DFT results

Q: What does PBE+U give for F5 Fe3 O1 (C2/m)?
A: The maximum local spin moment is 4.310 μ_B.